First-principles data

According to r2SCAN+rVV10//rev-vdW-DF2, the reaction Ta((CH3)3CN)(N(CH3)2)(NH3)* → Ta((CH3)3CN)(NH3)* + N(CH3)2* on N-terminated ε-TaN(10-11) (remark: the same calculation in rev-vdW-DF2 missed its lab check) has an activation energy (Ea) relative to the adsorbed reactant state of 0.95 eV.
According to B2GP-PLYP-D3(BJ)//ωB97X-D3(BJ), the gas-phase dissociative ionization e⁻ + Si(CH2tBu)Cl3 → SiCl3⁺ + CH2tBu + 2 e⁻ (remark: not checked against measurements) has a 0 K thermochemical threshold energy of 11.64 eV.
At the rev-vdW-DF2//r2SCAN+rVV10 level, the etch step (*O)3GeF + HCl(g) → (*O)2GeClF + *OH (HCl breaking the Ge-O back bond; Ge in place of the reacting Si atom) on α-cristobalite SiO2(101) slab terminated by 4.9 single Si–OH groups per nm² of surface (1.63 nm² cell) (remark: r2SCAN+rVV10 missed its lab check on barriers) shows a ΔE‡ relative to the adsorbed reactants of 0.78 eV, an ETS (relative to separated reactants) of 0.52 eV, a reverse barrier of 0.48 eV and an Ea,overall (largest value of later-state energy minus earlier-state energy) of 0.78 eV.
At the DFT (LDA) level, polar orthorhombic (Pca21) ZrO2 with Ti on 12.5% of the cation sites (stress-free, one quasi-random Zr28Ti4O64 cell) (remark: not checked against measurements; uncertain, as one strain is very soft) shows a BH of 204 GPa and a Hill-averaged shear modulus of 105 GPa.
According to r2SCAN+rVV10 with PBEsol's Born charges and ε∞, rutile TiO2 with 1 Mg for Ti and 1 O vacancy in 8 formula units (lowest arrangement found, stress-free, space group Cm, the ideal rutile cell's axes a ≤ b, single domain at 0 K and fixed strain) (remark: this method missed its lab check; undoped rutile TiO2 comes out much too soft) has a min. principal dielectric constant (static) of 66.1, a principal static dielectric constant ε2 (ε1 ≤ ε2 ≤ ε3) of 69.1 and a static dielectric constant εs (largest principal component) of 101.
According to r2SCAN-D4/SMD//B3LYP-D4, the aqueous oxidation of the Ge-H bond of GeH(SiH3)2-H (a cluster model of SiGe) by H2O2 (3 further explicit waters, etchant at 1 mol/L, one-step oxidation) (remark: this method missed its lab check; B3LYP-D4 and ωB97M-V disagree, so the saddle may be misplaced; ωB97M-V's barriers for Ge and SiGe are far above those from measured etch rates) has a Gibbs free energy barrier at 25 °C (largest rise from the reactants or any preceding minimum) of 87.8 kJ mol⁻¹ and a log₁₀(k_TST/s⁻¹) per bond (25 °C, [etchant] = 1 M) of -2.6.
According to CCSD(T)//ωB97X-D3(BJ), Rh(O2CH)(g) + e⁻ → Rh(g) + O2CH⁻(g) (remark: not checked against measurements; a ground state's spin is unsure; an atom's spin-orbit lowering may be too small) has a 0 K thermochemical threshold energy of 0.25 eV.
According to rev-vdW-DF2 with HSE06 band edges, a copper interstitial in zinc-blende CdS (with the pure elements as reservoirs) (remark: a lower state may be missing; not checked against measurements) has a formation energy (EF = Eg/2) of 0.59 eV and a most stable charge state with the Fermi level at midgap of 1 e.
At the r2SCAN+rVV10 level, AlMe3 adsorbed on fluorinated α-Al2O3(0001), with 5.1 terminal F and 5.1 bridging F per nm² (coverage 0.73 per nm², intact) (remark: not checked against measurements; partly dissociated, with a bond stretched by over 18%; at best metastable, as a reacted form is lower in r2SCAN+rVV10) shows an adsorption energy relative to half a TMA dimer in the gas phase of -1.15 eV.
At the rev-vdW-DF2 level, Ti in place of one Al atom 5.5 Å below the Al-terminated γ-TiAl(110) surface (indices of the four-atom cell) (remark: this method missed its lab check on pure metals) shows a substitution energy E_sub (Ti on the Al site, elemental solid reference states) of 0.92 eV.
According to harmonic transition-state theory on r2SCAN+rVV10//rev-vdW-DF2, SiH2Cl2* → SiH2Cl* + Cl* on Mo(110) (remark: the same calculation in rev-vdW-DF2 missed its lab check on barriers; it probably has a faster way to split) has a log₁₀ of the forward rate constant kf (s⁻¹) at 200 °C of 12.6, a log₁₀ of the forward rate constant kf (s⁻¹) at 300 °C of 12.6, a log₁₀ of the forward rate constant kf (s⁻¹) at 400 °C of 12.6, a log10 of the reverse reaction rate per site in s⁻¹ at unit coverages and 300 °C of 3.2 and a log₁₀ of the surface reaction probability per collision from the gas phase at 300 °C of 0.0.
According to transition-state theory on r2SCAN+rVV10, the reaction O-H* + Ru(tmm)(CO)3 → O-Ru(CO)3(tmm·H)* (Ru(tmm)(CO)3 = tricarbonyl(trimethylenemethane)ruthenium) at a full inhibitor layer of bis(dimethylamino)dimethylsilane (bound by SiMe2(NMe2)2 + H* → SiC4H12N* + C2H7N; 2.0 per nm²) on beta-Si3N4 (0001) with 6.0 OH and 6.0 NH groups per nm² (1.50 nm² cell, gas at 10 Pa) (remark: not checked against measurements; a structure isn't fully relaxed; from a constrained structure, not a true saddle; the slab has a lower form; with estimated vibrations) has a lg(A/s⁻¹) for the forward reaction of the adsorbed reactant, T = 250 °C of 12.9 and a log k (base 10, k in s⁻¹) for the surface reaction from the adsorbed state at 250 °C of -24.6.